Computed values

When Be2AlF7 (P6_3/m, hexagonal) is calculated with r2SCAN+rVV10, the D_calc is 2.43 g cm⁻³, the decomposition energy (negative if stable) is 16 meV/atom and the cohesive energy E_c is 5.43 eV per atom.
We ran DFT-r2SCAN on Zr3Cu4Ge2 (P-62m, hexagonal) and found that its D_calc is 7.85 g cm⁻³, its decomposition energy (negative if stable) is -20 meV/atom, its cohesive energy E_c is 5.02 eV per atom and its density of states at the Fermi level is 0.36 per eV per atom.
When NaCa2SiN3 (C2/m, monoclinic) is calculated with DFT-r2SCAN, the D_calc is 3.09 g cm⁻³ and the cohesive energy E_c is 4.59 eV per atom.
We ran DFT-r2SCAN on K2Zn2AlAs3 (P63mc) and found that its D_calc is 3.87 g cm⁻³, its decomposition energy (negative if stable) is -5 meV/atom and its cohesive energy E_c is 2.72 eV per atom.
We ran DFT-r2SCAN on Mo2MnB2 (P4/mbm) and found that its D_calc is 8.36 g cm⁻³, its decomposition energy (negative if stable) is -64 meV/atom, its cohesive energy E_c is 5.87 eV per atom and its density of states at the Fermi level is 0.33 per eV per atom.
When Lu2SbI2 (P-3m1) is calculated with r2SCAN+rVV10, the D_calc is 7.42 g cm⁻³, the cohesive energy E_c is 4.30 eV per atom and the density of states at the Fermi level is 0.271 per eV per atom.
In the lab, TlSbS2 (weissbergite, P-1) shows a density of 5.79 g/cm³. When TlSbS2 (R3) is calculated with DFT-r2SCAN, the D_calc is 5.88 g cm⁻³, the decomposition energy (negative if stable) is 38 meV/atom and the cohesive energy E_c is 3.02 eV per atom.
When C3SeBr (C2/c) is calculated with PBE+D3, the D_calc is 3.59 g cm⁻³.
When Pb3CdO4 (P6_3/m, hexagonal) is calculated with DFT-r2SCAN, the D_calc is 7.30 g cm⁻³, the decomposition energy (negative if stable) is 61 meV/atom and the cohesive energy E_c is 3.80 eV per atom.
We ran DFT-r2SCAN on Tm2NiAs2 (P63/mmc) and found that its D_calc is 9.23 g cm⁻³, its decomposition energy (negative if stable) is 28 meV/atom and its density of states at the Fermi level is 0.21 per eV per atom.
We ran r2SCAN+rVV10 on SrPb2As2 (R-3m, rhombohedral) and found that its D_calc is 7.22 g cm⁻³, its cohesive energy E_c is 3.54 eV per atom and its density of states at the Fermi level is 0.003 per eV per atom.
When Na2PtTe2 (Immm, orthorhombic) is calculated with r2SCAN+rVV10, the D_calc is 6.03 g cm⁻³, the decomposition energy (negative if stable) is 1 meV/atom and the cohesive energy E_c is 3.49 eV per atom.